Q: What does PBE0-D3(BJ)//ωB97X-D3(BJ) give for the gas-phase dissociative electron attachment e⁻ + SiMe3(Me-amd) → SiMe3 + Me-amd⁻ (Me-amd: N,N'-dimethylacetamidinato) (remark: not checked against measurements)?
A: The Eth (thermochemical, 0 K) is 2.31 eV.

Task: estimate the ωB97M-V//ωB97X-D3(BJ) result for the gas-phase dissociative electron attachment e⁻ + ZnCl2(OMe2) → ZnCl(OMe2) + Cl⁻ (remark: not checked against measurements).
Answer: Eth (thermochemical, 0 K) 1.09 eV

Q: What does B2GP-PLYP-D3(BJ)//ωB97X-D3(BJ) give for the gas-phase dissociative electron attachment e⁻ + Hf(vinyl)4 → Hf(vinyl)3 + C2H3⁻ (remark: not checked against measurements)?
A: The Eth (thermochemical, 0 K) is 3.20 eV.

Q: What does ωB97M-V//ωB97X-D3(BJ) give for non-resonant production of the Rh⁺/I⁻ ion pair by electron impact on gaseous RhI (remark: not checked against measurements; an atom's spin-orbit lowering may be too small)?
A: The Eth (thermochemical, 0 K) is 6.92 eV.

Task: estimate the ωB97M-V//ωB97X-D3(BJ) result for the gas-phase dissociative ionization e⁻ + TeH(NEtMe) → TeH + NEtMe⁺ (rearranged) + 2 e⁻ (remark: not checked against measurements).
Answer: Eth (thermochemical, 0 K) 6.78 eV

Q: What does ωB97M-V//ωB97X-D3(BJ) give for the reaction Ag(OH)(g) + e⁻ → Ag⁻(g) + OH(g) (remark: not checked against measurements)?
A: The Eth (thermochemical, 0 K) is 1.36 eV.

Task: estimate the r2SCAN-D4//ωB97X-D3(BJ) result for the gas-phase dissociative ionization e⁻ + InCl2(NH3) → InCl(NH3)⁺ + Cl + 2 e⁻ (remark: not checked against measurements).
Answer: Eth (thermochemical, 0 K) 10.50 eV

Q: What does CCSD(T)//ωB97X-D3(BJ) give for the reaction NbBr4(g) + e⁻ → NbBr3⁺(g) + Br(g) + 2e⁻ (remark: not checked against measurements)?
A: The Eth (thermochemical, 0 K) is 11.19 eV.